Computed values

Compound, Space group, System, Method, Remark, Result
Ag2CaH2Cl2, "P4/mmm, no. 123", -, DFT-LDA, -, volume 19.1 A^3/atom
Li2ZnTiH8, "P-1, no. 2", uniaxial strain ∥ [001]: -1.5%, DFT (PBE), doubtful, hole effective mass (harmonic mean over directions) 1.343 m_e
LaScF6, "P-3m1, no. 164", -, WC, -, E_f -3.95 eV atom⁻¹
SnSi2CGe2, "P3m1, no. 156", at a pressure of 8 GPa, rev-vdW-DF2, -, electronic DOS in a window of about ±0.2 eV centered on the Fermi energy 0.354 states/eV per atom